Calculated properties

- Hf2ZrS2Se4 (C2/m): PET-OMat-S+D3(BJ) (machine-learned potential) formation energy -1.46 eV per atom
- Ga₁₂Ru₃Fe (Amm2), biaxial ε_∥ = +3.6%, (001) plane: PET-MAD-S 1.6 (machine-learned potential) (remark: without LO-TO splitting) highest zone-center phonon frequency 328 cm⁻¹
- GaIn₂N₃ (P3̄m1), external pressure of 20 GPa: TASK theoretical band gap 2.04 eV
- Ruddlesden-Popper SnBa₂O₄, biaxial ε_∥ = +1.6%, (001) plane: HSE06 theoretical band gap 4.23 eV
- Mn₄Ni₃Co (Im3̄m): mBEEF (remark: doubtful: it includes the strain energy of another functional's geometry) formation energy -0.29 eV per atom
- Ba₄PBiO (I4mm), under +2.25% shear between [100] and [001]: HSE06 lowest optical phonon at the zone centre (negative if imaginary) 32.53 cm⁻¹
- InCoRuSc (F4̄3m): r²SCAN formation energy -0.23 eV per atom
- AlIn₂NAs₂ (I4̄m2): HSE06 elastic constant C44 49.66 GPa, Poisson's ratio (Hill average) 0.293, Vickers hardness (empirical estimate) 6.050 GPa, longitudinal speed of sound in a polycrystal 5.048 km/s, transverse speed of sound in a polycrystal 2.733 km/s, elastic Debye temperature 325.6 K
- SnFe₂Ge (P4/mmm): r²SCAN density of states within about 0.2 eV of the Fermi level 0.354 states/eV per atom, shear modulus (Hill average) 47.83 GPa, Young's modulus (Hill average) 131.8 GPa, elastic constant C11 242.8 GPa, elastic constant C12 184.3 GPa, elastic constant C13 113.2 GPa
- Ta2NbOs3Rh6 (C2/m): PET-OMAD-S (machine-learned potential) formation energy -0.40 eV per atom
- Ag2InAlSeS3 (P1): PBEsol (remark: without LO-TO splitting) highest zone-center phonon frequency 418 cm⁻¹
- In₂AuTi (P4/mmm): HISS density of states within about 0.4 eV of the Fermi level 0.440 states/eV per atom
- AlNaRbCsH₆ (F4̄3m): HLE17 hole mass (harmonic mean over directions) 1.580 m_e
- MoTi₄HfN₆ (P4/mmm): PET-OMAD-S (machine-learned potential) elastic constant C44 73.52 GPa, Poisson's ratio (Hill average) 0.298, longitudinal speed of sound in a polycrystal 7.397 km/s, transverse speed of sound in a polycrystal 3.965 km/s, elastic Debye temperature 616.2 K
- AlSc₃N₄ (Pm3̄m), external pressure of 10 GPa: PBE0 theoretical smallest direct gap 2.040 eV
- Al₂CdZnI₈ (P1): SevenNet-l3i5+D3(BJ) (machine-learned potential) lowest optical phonon at the zone centre (negative if imaginary) 22.59 cm⁻¹
- GaIn₃Se₃S (Cm), uniaxial [001] strain of +1.5%: LDA energy relative to the unstrained cell 1.245 meV/atom, uniaxial stress, positive in tension 1.006 GPa
- ZnGeO₃ (R3̄), with the lattice vectors of ZnSnO₃: WC theoretical band gap 1.07 eV
- SrOCl (C2/m): r2SCAN+D3(BJ) (remark: doubtful: it relaxed to a cell whose proportions differ from the given one's by over 8%; without LO-TO splitting) highest zone-center phonon frequency 834 cm⁻¹
- TeSe₂ (C2/m), uniaxial [001] strain of +1%: r2SCANh theoretical smallest direct gap 1.206 eV
- HfIn₂Br₆ (C2/m): PBEsol volume 31.2 Å³ per atom
- PH₂F₃ (Cmcm), external pressure of 1 GPa: optB88-vdW theoretical smallest direct gap 6.409 eV
- TaRb₂FrO₄ (I4̄2m): PET-MAD-S 1.6 (machine-learned potential) volume 24.0 Å³ per atom
- TaAgAl (I4mm): r²SCAN resistivity times mean free path, ρλ (in the basal plane) 14.51 10⁻¹⁶ Ω m², resistivity times mean free path, ρλ (along c) 15.81 10⁻¹⁶ Ω m²